{"compound": "SrMn2Sb2", "space_group": "P-3m1", "method": "MS0", "remark": "not the ground state; doubtful: it relaxed to a cell whose proportions differ from the given one's by over 8%", "magnetization M [Bohr magnetons per atom]": 1.97}
{"compound": "monoclinic Ti4NO", "space_group": "P2/m", "method": "HSE06 hybrid DFT", "lowest ω_opt(Γ) (< 0 if imaginary) [1/cm]": 177.0}
{"compound": "CsLiHgS2", "space_group": "I-4m2", "method": "mTASK", "harmonic mean of the directional hole effective masses [m₀]": 1.201}
{"compound": "orthorhombic Rb4Au4Se2TeS", "space_group": "Imm2", "method": "MACE-MPA-0 (machine-learned potential)", "mean atomic volume [Å^3/atom]": 35.4}